Calculated properties

When triclinic Al6GaYIn4N12 in P1 is calculated with PET-MAD-S 1.6+D3(BJ) (machine-learned potential), the G_H is 83.49 GPa, the E_Hill is 216.1 GPa, the maximum zone-centre vibrational frequency of the computational cell is 782.0 cm⁻¹ and the alloy formation enthalpy from the Cm parent compounds In2GaAl3N6 and In2YAl3N6 is 0.673 meV per atom.

We ran r2SCAN on orthorhombic FeMnLi2As2O8 in Pmc2_1 (remark: not the ground state) and found that its maximum spin magnetic moment on a single atom is 4.189 μ_B and its alloy formation enthalpy from the Pnma parent compounds LiMnAsO4 and LiFeAsO4 is 1.528 meV per atom.

We ran SCAN on the (010) surface of SiGe in Imm2 (19.4 Å film, hydrogen-capped) and found that its ionisation energy is 4.49 eV.

When orthorhombic VTa2Si6 in C222 is calculated with PBE (remark: without LO-TO splitting), the ω_max(Γ) is 418 cm⁻¹.

We ran WC on carbon replacing nitrogen (C_N) (site 3 of 8) in monoclinic GeSi2N4 in Pm (with 12.5% carbon) and found that its total spin moment per cell is 0.999 μ_B and its maximum spin magnetic moment on a single atom is 0.689 μ_B.

When orthorhombic Ti3ZrS8 in Cmmm is calculated with PBEsol, the ΔE_f is -1.28 eV/atom.

We ran RPBE on orthorhombic SnPb2Se3(100) surface in Immm (film 10.7 angstroms in thickness) (remark: doubtful: the k-points may have missed a band edge, or a crossing of bands) and found that its ionisation energy is 3.82 eV.

We ran PBEsol on θ-alumina(001) surface in C2/m (film 21.9 angstroms in thickness) and found that its surface energy is 1.68 J m⁻². Experimentally, Al2O3 (phase not stated) has a mean surface energy of 0.905 J/m² (face).